Simulation summary

ZnSnO2 (Imma)
functional: r2SCAN+D3(BJ)
volume per atom: 16.5 Å³ per atom

CrFe2Te4 (C2/m)
functional: MACE-MPA-0 (machine-learned potential)
volume per atom: 22.1 Å³ per atom

ordered ScHf2.5Zr0.5N4 (I4/mmm)
functional: MACE-MPA-0 (machine-learned potential)
volume per atom: 11.6 Å³ per atom

Pb2W2S3Se5 (P3m1)
functional: rev-vdW-DF2
volume per atom: 22.7 Å³ per atom